a single Ag atom adsorbed at an A-type, square-microfaceted step of Rh(111) was studied in transition-state theory on RPBE with PBEsol's prefactor (remark: the same calculation in r2SCAN+rVV10 missed its lab check on barriers), where its hop frequency per pathway along the bottom of the step at 25 °C equals 2.9e+08 s⁻¹, its hop frequency per pathway along the bottom of the step at 100 °C equals 1.9e+09 s⁻¹, its hop frequency per pathway along the bottom of the step at 250 °C equals 1.5e+10 s⁻¹ and its hop frequency per pathway along the bottom of the step at 400 °C equals 4.9e+10 s⁻¹.
Within RPBE, a single Pt adatom on Co(0001) under 3% of biaxial tension (remark: the same calculation in r2SCAN+rVV10 missed its lab check on metal adatoms) is found to have an atomic adsorption energy with respect to the isolated atom (negative means binding) of -4.508 eV.
Within rev-vdW-DF2//r2SCAN+rVV10, the removal of one surface atom as H2O(g) on hydroxylated monoclinic ZrO₂ (001) surface with 7.5 bridging OH/nm², after uptake of 0.9 HF/nm² (1.07 nm² supercell) (remark: not checked against measurements; an upper bound) is found to have an energy of removal at the most favourable site found, using surface ligands where any are needed of 1.40 eV.
Within ωB97M-V with measured sublimation enthalpies and rev-vdW-DF2's formation energy of the solid, the reaction Mo(PF3)6(g) + 2 SiH3N(CH3)2(g) → MoSi2(s) + 6 PF3(g) + 2 CH3NCH2(g) + 4 H2(g) (remark: this method missed its lab check) is found to have a reaction enthalpy at 298 K of 3.36 eV.
The point defect Niᵢ in rock-salt lead sulfide was studied in r2SCAN+rVV10 with HSE06 band edges (remark: a lower state may be missing; spin-orbit coupling matters here, and is left out; less sure for a partly filled d or f shell; a charge may not be stable; this method missed its lab check), where its double donor level (+2/+1) above E_v equals 0.01 eV and its double donor level (+2/+1) below E_c equals 0.79 eV.
Within HSE06 on r2SCAN geometries, an In atom (bonded to 5 O; to 6 O without the defect; 3.37 Å from the defect) at an O vacancy with one H 3.9 Å away (charge -1; as H on metal; the missing O was bonded to 2 In and 1 Ga; the metals nearest to the vacant site are In at 1.6 Å, In at 2.0 Å, In at 2.9 Å, In at 3.5 Å and Ga at 3.5 Å) in InGaZnO₄ in a low-density amorphous state at 5.24 g/cm³ (remark: such values missed their lab check, which had only other elements; a learned potential made the glass; metals trap two of the electrons, and in HSE06 such forms are almost never as stable as charge +1) is found to have a C_Q (e²qQ/h) of ¹¹⁵In of 298 MHz.
C on N's site next to a vacancy of B in BN in F-43m (charge 0, spin 1, about C3v symmetry, nucleus: N with 4 B at 1.56 to 1.58 Å, 2.47 Å from the atom with the most spin, mean of 3 alike) was studied in DD-PBE0 on HSE06 geometries, where its a_iso(¹⁴N) equals 2.85 MHz, its axial part b of the ¹⁴N hyperfine interaction (A∥ = a_iso + 2b) equals 1.11 MHz, its quadrupolar coupling constant C_Q for nitrogen-14 equals 0.23 MHz and its spin density integrated over the atom's Voronoi cell equals 0.034 electrons.
Within DD-PBE0 on HSE06 geometries, the point defect Au_{Ga} in GaN (gallium nitride) (charge -1, spin 1/2, about C3v symmetry, nucleus: Ga with 4 N at 1.92 to 1.96 Å, 3.21 Å from the atom with the most spin, mean of 3 alike) (remark: the isotropic part lacks core polarization) is found to have a ⁶⁹Ga isotropic hyperfine coupling of -42.9 MHz and a dipolar hyperfine coupling T(⁶⁹Ga) (A∥ = A_iso + 2T) of 1.00 MHz.
Within PBEsol, diffusion of the Si vacancy along the coincidence interface of tetragonal MoSi2(110) with N-terminated WC-type TaN(0001) (surface cell ratio 4:9, misorientation 0.1°, ε1 = 2.8% and ε2 = 2.5% in TaN) (remark: the same calculation in r2SCAN missed its lab check; an idealized interface) is found to have a migration barrier in the easiest direction minus the bulk's, plus the segregation energy of -0.38 eV.
a single H adatom on bare cubic TaN(100), distorted was studied in RPBE (remark: not checked against measurements; a soft, vacancy-free slab, unlike the real crystal), where its atomic adsorption energy with respect to the isolated atom (negative means binding) equals -2.653 eV.
The band of the antisymmetric C-H stretch of CH3 bonded to In (4 modes per cell) at the reacting site after the step O-H* + InMe3 → O-InMe2* + CH4 on hydroxylated (1̄11) face of monoclinic-phase HfO₂ with singly coordinated OH at 2.3 nm⁻² and bridging OH at 2.3 nm⁻² (1.3 nm² surface cell) was studied in r2SCAN+rVV10 (remark: not checked against measurements; noisy force constants; the product may have lower forms), where its integrated IR absorption intensity per cell, polarised along the surface normal equals 14 km/mol.
The S_{C}-S_{C} associate in 4H-silicon carbide in P6₃mc (4H polytype, charge +1, spin 1/2, on the hexagonal site of C and the quasi-cubic site of C, about Cs symmetry, nucleus: Si with 4 C at 1.88 to 1.89 Å, 2.73 Å from the atom with the most spin, mean of 2 alike) was studied in HSE06 (remark: the isotropic part lacks core polarization), where its ²⁹Si isotropic hyperfine coupling constant equals -21.9 MHz and its anisotropic ²⁹Si hyperfine constant b (A∥ = a + 2b) equals -1.40 MHz.